Simulation summary

| crystal | symmetry | case | method | remark | result |
|---|---|---|---|---|---|
| Ni₂Nb | P6/mmm | - | MACE-MPA-0 (machine-learned potential) | - | bulk modulus 212 GPa |
| YBaTe₂ | P4/mmm | - | MACE-MPA-0 (machine-learned potential) | - | lowest optical phonon at the zone centre (negative if imaginary) 46.26 cm⁻¹ |
| Mg₆TeS₅ | Cm | - | DFT-HSE06 | doubtful: it includes the strain energy of another functional's geometry | energy of mixing from MgTe and MgS in the F-43m structure 25.19 meV/atom |
| CuYP₂ | I4̄m2 | - | optB88-vdW | - | density of states within about 0.2 eV of the Fermi level 0.298 states/eV per atom |
| BaNa₄P₂ | R3̄m | at the lattice parameters of Na₄RaP₂ | DFT-r2SCAN | - | lowest optical phonon at the zone centre (negative if imaginary) 60.66 cm⁻¹ |
| Sr₂AgLi₂NaS₄ | Cm | - | HISS+SOC | - | calculated band gap 3.86 eV |
| Pd2Ge | P4/nmm | - | DFT (LDA) | - | volume 14.8 Å³/atom |
| Mg₂SrBaSi₂ | P4mm | - | DFT-r2SCAN | - | lattice constant a 4.596 Å; lattice constant c 7.723 Å; density 3.356 g/cm³; mean distance to the nearest neighbour 3.002 Å; mean distance from Si to its 4 nearest neighbours 2.807 Å |
| MoAs | P6̄m2 | - | PET-OMat-S (machine-learned potential) | - | highest zone-centre vibration of the computed cell 288.5 cm⁻¹ |
| ZnTi₃ | P6₃/mmc | - | DFT-HSE06 | - | lowest optical phonon at the zone centre (negative if imaginary) -79.65 cm⁻¹ |
| Sr₄Te₃S | Pm3̄m | - | DFT-PBEsol | - | mean electronic relative permittivity 5.938; long-wavelength refractive index (mean over directions) 2.437; birefringence (extraordinary less ordinary index) 0.000 |
| Fe₂RuCoSr₂Si₄ | C222 | - | MACE-MPA-0 (machine-learned potential) | - | energy of formation -0.47 eV/atom |
| AcLaTl2Se2S2 | P2/m | - | DFT-r2SCAN | - | energy of formation -1.71 eV/atom |
| VW₂Ta₃ | P4/mmm | - | DFT-PBEsol | without LO-TO splitting | top optical phonon 241 cm-1 |
| SrPt3Sn2 | P6/mmm | - | DFT-HSE06 | - | density of states within about 0.2 eV of the Fermi level 0.479 states/eV per atom |
| Zn₂AlSbSO₅ | P1 | at the lattice parameters of ScZn₂SbSO₅ | DFT-r2SCAN | doubtful | mean electronic relative permittivity 5.210; long-wavelength refractive index (mean over directions) 2.283 |